Ni7 Pd3 (C2/m, monoclinic), (100) face, 12.7-Å-thick slab / DFT-r2SCAN / density of states within about 0.2 eV of the Fermi energy 1.127 states/eV per atom / spin polarization near the Fermi level -79.05 % / maximum atom-resolved spin moment 1.050 μB
Fe2 Mn5 Ni3 (P4/mmm, tetragonal) / DFT-PBEsol / density of states within about 0.2 eV of the Fermi energy 0.959 states/eV per atom / spin polarization near the Fermi level 15.60 % / maximum atom-resolved spin moment 3.382 μB
Hf1 Nb5 Ta4 (P4/mmm, tetragonal) / v2-sregTM / density of states within about 0.2 eV of the Fermi energy 1.477 states/eV per atom
ZrPdNiSn (F-43m) / vdW-DF3-opt2 / density of states within about 0.2 eV of the Fermi energy 0.521 states/eV per atom / Fermi-surface average of v_F 4.132 10⁵ m/s
Ba1 Pd1 Sb2 Zn1 (P4/nmm, tetragonal), (110) face, 4.8-Å-thick slab / DFT-HSE06 (remark: doubtful) / density of states within about 0.2 eV of the Fermi energy 0.524 states/eV per atom
Al5 Mg1 Sc4 (P4/mmm, tetragonal), (110) face, 8.9-Å-thick slab / DFT-r2SCAN / density of states within about 0.2 eV of the Fermi energy 0.662 states/eV per atom
Bi1 Pd4 Pt1 (C2/m, monoclinic), (100) face, 9.3-Å-thick slab / DFT-r2SCAN / density of states within about 0.2 eV of the Fermi energy 0.670 states/eV per atom
HfNb2Se6 (C2/m), sheet, 1 layer / rVV10 / density of states within about 0.2 eV of the Fermi energy 0.640 states/eV per atom
Ba1 Ca2 Mg1, (110)-cut slab, ~12 Å thick, indexed on the ordered crystal's axes, outermost Ca replaced by Sr / DFT-PBEsol / density of states within about 0.2 eV of the Fermi energy 1.219 states/eV per atom
C1 In1 Ti1 V1 (P6₃mc, hexagonal) / DFT-r2SCAN / density of states within about 0.2 eV of the Fermi energy 0.598 states/eV per atom
Mg1 Sc2 Zn1 (P4/mmm, tetragonal), (110) face, 9.4-Å-thick slab / optB86b-vdW / density of states within about 0.2 eV of the Fermi energy 1.422 states/eV per atom
Ba5 In2 Zn1 (Pbam, orthorhombic), (010) face, 7.1-Å-thick slab / DFT-HSE06 / density of states within about 0.2 eV of the Fermi energy 0.703 states/eV per atom
Cu3 Ga8 Pd2 (Cmmm, orthorhombic), (010) face, 12.3-Å-thick slab / DFT-PBEsol (remark: doubtful) / density of states within about 0.2 eV of the Fermi energy 0.284 states/eV per atom
LaBi2Sb2 (Cmcm) / DFT-HSE06 / density of states within about 0.2 eV of the Fermi energy 0.412 states/eV per atom
Hf2 Mo1 Ru1 (P4/mmm, tetragonal) / DFT-HSE06 / density of states within about 0.2 eV of the Fermi energy 0.704 states/eV per atom / Fermi-surface average of v_F 5.950 10⁵ m/s
Co2ZnSi (P4/mmm), (110) surface, 7.6 Å film / DFT-PBEsol / density of states within about 0.2 eV of the Fermi energy 0.857 states/eV per atom
Ca1 Mg1 Sb2, (100)-cut slab, film thickness ca. 9 Å, Miller indices {100} in the underlying tetragonal lattice, Li substitution at the outermost Mg positions / DFT-r2SCAN / density of states within about 0.2 eV of the Fermi energy 0.406 states/eV per atom
Sc1 Zn3 Zr1 (Cmcm, orthorhombic), (001) face, 8.5-Å-thick slab / DFT-PBEsol / density of states within about 0.2 eV of the Fermi energy 1.311 states/eV per atom
BaCuSi (P-6m2), (11-20) surface, 12.3 Å film / DFT-r2SCAN / density of states within about 0.2 eV of the Fermi energy 0.829 states/eV per atom
Ru1 Sn3 Sr1 (I4mm, tetragonal), (100) face, 9.6-Å-thick slab / DFT-r2SCAN / density of states within about 0.2 eV of the Fermi energy 0.645 states/eV per atom
Au3In5Sb (Imm2), (010) surface, 7.0 Å film / WC / density of states within about 0.2 eV of the Fermi energy 0.436 states/eV per atom
Nb1 Ti2 (I4/mmm, tetragonal), (001) face, 17.5-Å-thick slab / r²SCAN+SOC / density of states within about 0.2 eV of the Fermi energy 1.689 states/eV per atom
Sr2MgNiIn6 (P-3m1), (10-10) surface, 6.0 Å film / DFT-r2SCAN (remark: doubtful) / density of states within about 0.2 eV of the Fermi energy 0.609 states/eV per atom
Au1 Pt1 W1 (P4/nmm, tetragonal), (100) face, 5.5-Å-thick slab / DFT-HSE06 / density of states within about 0.2 eV of the Fermi energy 0.446 states/eV per atom